ordered Ti₃In₀.₅Ga₀.₅ in P6̄m2
functional: PBEsol
volume: 16.6 Å³/atom

SrMg2Se3 in P-3m1
functional: r²SCAN+rVV10
ΔHf: -1.72 eV/atom

Ac₄Al₃CrO₁₂ in Im3̄m
functional: r2SCAN
fully quasi-harmonic mean linear thermal expansivity at T = 300 K computed with r2SCAN: 9.7 ppm/K
fraction of the positive contribution to thermal expansion canceled by modes with negative Grüneisen parameters at 300 K (r2SCAN): 0.00 %

La₂Y₅Hf₆N₁₅ in Cm
functional: r2SCAN
volume: 13.8 Å³/atom

PtScTe in P3̄m1
functional: r2SCAN
volumetric mass density: 7.52 g/cm3
atomisation energy per atom: 4.97 eV/atom
DOS(EF): 0.103 per eV per atom

Lu15AgTi7WO40 in P1
functional: r²SCANh
net spin moment: 0.00 Bohr magnetons per atom

MoPt₂ in Immm, (110)-oriented surface
functional: r2SCAN
E_vac − EF: 5.24 eV

CuBe₃AlO₅ in P6₃mc, (112̄0)-oriented surface
functional: r²SCAN+U
E_surf: 1.47 J/m2

PtCuBe2 in P21
functional: r2SCAN
ΔHf: -0.41 eV/atom

Si₂ON₂ in Cmc2₁, (110)-oriented surface
functional: PBEsol
E_surf: 1.93 J/m2

Li₂CrO₄ in R3̄
functional: r²SCAN+U
volumetric mass density: 2.48 g/cm3
decomposition energy ΔEd (compound minus competing phases): -95 meV/atom
measured: density = 2.426 g/cm³ (phenacite structure)

Ba₂AuAs in Fm3̄m
functional: HSE06
calculated Eg (direct): 1.24 eV
calculated energy gap including spin-orbit interaction: 0.87 eV